Calculated properties

When an O atom (bonded to 2 In and 1 Ga at 1.84 to 2.20 Å) in InGaZnO<sub>4</sub> (amorphous) (defect-free, quenched sample 5) is calculated with HSE06 on r2SCAN geometries (remark: such values missed their lab check; a learned potential made the glass), the ¹⁷O C_Q is 4.46 MHz.